Simulation summary

Crystal & Theory & Valence offset (film less substrate) [eV] & Conduction offset (film less substrate) [eV] \\
\hline
GaAs(110) [F-43m] covered by ZrS3(001) [P21/m] & r2SCAN+rVV10 with HSE06 band edges & -1.23 & -0.57 \\